compound & symmetry & theory & result \\
\hline
Ti3Pd4P4 & Pm & r²SCAN & intensity reflection coefficient at 450 nm 49 %; intensity reflection coefficient at 550 nm 52 %; intensity reflection coefficient at 633 nm 53 %; intensity reflection coefficient at 650 nm 53 % \\
TiInNa₂S₄ & P2/m & r²SCAN & m*_DOS (electrons) 1.6 mₑ; 300 K effective density of conduction-band states NC 5e+19 per cm³; separation between the lowest conduction band and the next one of the same spin 0.26 eV; effective mass of a hole (m*h) 3.6 mₑ; hole DOS effective mass 3.2 mₑ; effective density of states at the valence band edge at 300 K 1.4e+20 per cm³ \\